Compound; Space group; Theory; R at λ = 450 nm [%]; R at λ = 550 nm [%]; R at λ = 633 nm [%]; R at λ = 650 nm [%]
Ta4GeC2S; P-6m2; r2SCAN meta-GGA; 48; 56; 64; 65